Simulation summary

rhombohedral lanthanum oxyfluoride
functional: r2SCAN
static relative permittivity: 14.0

half-Heusler TiNiGe (F-43m)
functional: r2SCAN
static relative permittivity: 26.3

ScSnO2F (P4mm)
functional: r2SCAN
static relative permittivity: 27.0

ZnAl2VO6 (C2/c)
functional: r2SCAN+U and HSE06
static relative permittivity: 18.1